MgSc3Fe2 (P4/mmm); r2SCAN+rVV10 (remark: doubtful: the cells may be in different spin or electronic states, so their differences needn't come from the stated change); density of states within about 0.4 eV of the Fermi level: 0.875 states/eV per atom
ordered BaMg0.25Zn0.75Ge (I-42m, No. 121); DFT-HSE06; density of states within about 0.4 eV of the Fermi level: 0.113 states/eV per atom; highest zone-centre vibration of the computed cell: 260.6 cm⁻¹; energy of mixing from BaMgGe and BaZnGe in the P4/nmm structure: 5.797 meV/atom
Fe3 Zn1 (Cmmm, No. 65); DFT-PBEsol (remark: doubtful); density of states within about 0.4 eV of the Fermi level: 1.021 states/eV per atom; spin polarisation near the Fermi level: -2.99 %; largest spin moment on one atom: 1.798 μB
Pb7 Pd5 (I4mm, No. 107), in the unit cell of Pd5Sn7; DFT-HSE06; density of states within about 0.4 eV of the Fermi level: 0.349 states/eV per atom
AgAlTe2 (Pmn21); PBEsol+D3(BJ); density of states within about 0.4 eV of the Fermi level: 0.067 states/eV per atom
Ag3 Al6 Au1 Sr2 (P-6m2, No. 187); DFT-r2SCAN; density of states within about 0.4 eV of the Fermi level: 0.274 states/eV per atom; highest zone-centre vibration of the computed cell: 362.1 cm⁻¹; energy of mixing from SrAg2Al3 and SrAu2Al3 in the P6/mmm structure: -1.18 meV/atom
Cu3 Ti1 (P4/mmm, No. 123); LDA (VWN); density of states within about 0.4 eV of the Fermi level: 1.445 states/eV per atom; spin polarisation near the Fermi level: 4.56 %; largest spin moment on one atom: 0.217 μB
Fe1 Pt2 Zr1 (C2/m, No. 12); DFT-r2SCAN; density of states within about 0.4 eV of the Fermi level: 0.473 states/eV per atom; spin polarisation near the Fermi level: -54.85 %; highest zone-centre vibration of the computed cell: 222.1 cm⁻¹; largest spin moment on one atom: 2.707 μB
A15 Nb3Rh; SG4; density of states within about 0.4 eV of the Fermi level: 0.892 states/eV per atom
theta-Al2Cu (I4/mcm); DFT-r2SCAN; density of states within about 0.4 eV of the Fermi level: 0.319 states/eV per atom; Drude plasma energy (mean over directions): 8.663 eV; Drude plasma energy (in the basal plane): 8.447 eV; Drude plasma energy (along c): 9.081 eV; resistivity times mean free path, ρλ (mean over directions): 7.958 10⁻¹⁶ Ω m²; resistivity times mean free path, ρλ (in the basal plane): 8.615 10⁻¹⁶ Ω m²
Mn2Fe4Al3In3 (I4/mmm); LDA+SOC; density of states within about 0.4 eV of the Fermi level: 1.093 states/eV per atom; largest spin moment on one atom: 2.586 μB; largest orbital moment on one atom, in size: 0.086 μB
Mo1 S3 Se1 V1 (P1, No. 1); mTASK; density of states within about 0.4 eV of the Fermi level: 0.459 states/eV per atom
Al2 Mo1 Ni1 (Cmmm, No. 65); DFT-HSE06; density of states within about 0.4 eV of the Fermi level: 0.338 states/eV per atom; highest zone-centre vibration of the computed cell: 348.0 cm⁻¹
TaWV2S8 (Pmm2), +0.8% biaxial strain in the (010) plane; DFT (LDA); density of states within about 0.4 eV of the Fermi level: 0.609 states/eV per atom; largest spin moment on one atom: 0.001 μB
ordered Hf3Te1.5Se0.5 (Amm2, No. 38); optB88-vdW; density of states within about 0.4 eV of the Fermi level: 0.525 states/eV per atom
Hf1 N6 Ti4 V1 (P3m1, No. 156); N12; density of states within about 0.4 eV of the Fermi level: 0.499 states/eV per atom
Sc2LaAl9 (R-3m); DFT-r2SCAN; density of states within about 0.4 eV of the Fermi level: 0.490 states/eV per atom
Al1 Ga3 N2 P1 Sb1 (Cm, No. 8); DFT-r2SCAN; density of states within about 0.4 eV of the Fermi level: 0.197 states/eV per atom; highest zone-centre vibration of the computed cell: 625.6 cm⁻¹
As2 In6 N3 P1 (P31m, No. 157), at 4 GPa; DFT-r2SCAN; density of states within about 0.4 eV of the Fermi level: 0.122 states/eV per atom
Nb3V3Al2 (I4mm); DFT-r2SCAN; density of states within about 0.4 eV of the Fermi level: 0.750 states/eV per atom; highest zone-centre vibration of the computed cell: 342.7 cm⁻¹; energy of mixing from V3Al and Nb3Al in the P4/mmm structure: 50.13 meV/atom
As4 In5 N1 (Imm2, No. 44); SCAN+rVV10; density of states within about 0.4 eV of the Fermi level: 0.042 states/eV per atom
Cu6 In1 Rh3 Sn2 (C2/m, No. 12); DFT-HSE06; density of states within about 0.4 eV of the Fermi level: 0.324 states/eV per atom
ordered YTiSi0.75Ge0.25 (I4mm, No. 107); vdW-DF3-opt1; density of states within about 0.4 eV of the Fermi level: 1.092 states/eV per atom; energy of mixing from YTiGe and YTiSi in the P4/nmm structure: -0.199 meV/atom
Ag2 La1 Zn2 (Fmmm, No. 69); DFT-PBEsol; density of states within about 0.4 eV of the Fermi level: 0.706 states/eV per atom
Co2 Gd1 Si2 (P4/mmm, No. 123), in the unit cell of GdIr2Si2; PBEsol+U; density of states within about 0.4 eV of the Fermi level: 0.750 states/eV per atom; spin polarisation near the Fermi level: 13.72 %; largest spin moment on one atom: 6.919 μB
Mn4 Pd3 Pt1 (I4/mmm, No. 139), -3.6% [100] uniaxial strain; DFT-r2SCAN; density of states within about 0.4 eV of the Fermi level: 0.352 states/eV per atom; highest zone-centre vibration of the computed cell: 237.7 cm⁻¹; largest spin moment on one atom: 4.177 μB; uniaxial stress, positive in tension: -4.798 GPa
Y2CoNiIn4 (Amm2); AM05; density of states within about 0.4 eV of the Fermi level: 0.678 states/eV per atom; energy of mixing from YNiIn2 and YCoIn2 in the Cmcm structure: -1.267 meV/atom
La6 P1 Sb1 Se4 (C2/m, No. 12), in the unit cell of La6AsPSe4; WC; density of states within about 0.4 eV of the Fermi level: 0.489 states/eV per atom
Bi1 S4 Sb3 Sc4 (I4mm, No. 107); OFR2; density of states within about 0.4 eV of the Fermi level: 0.419 states/eV per atom
HfTa2V3C6 (P4/mmm); HISS; density of states within about 0.4 eV of the Fermi level: 0.344 states/eV per atom
Cu4 Mg1 P2 (P42/mnm, No. 136), -2.4% (001) biaxial strain; DFT-r2SCAN; density of states within about 0.4 eV of the Fermi level: 0.129 states/eV per atom; energy relative to the unstrained cell: 8.877 meV/atom; mean in-plane stress, positive in tension: -4.705 GPa
YC2 (yttrium dicarbide) (Fmmm, No. 69); DFT-PBEsol; density of states within about 0.4 eV of the Fermi level: 0.260 states/eV per atom